{"formula": "Cd3ZnSe4", "sg": "Pm, no. 6", "xc": "DFT-PBEsol", "remark": "without LO-TO splitting", "highest zone-center phonon frequency [cm-1]": 207}
{"formula": "ZrNiSi2", "sg": "Pmm2, no. 25", "xc": "PET-OMat-S (machine-learned potential)", "remark": "without LO-TO splitting", "highest zone-center phonon frequency [cm-1]": 467}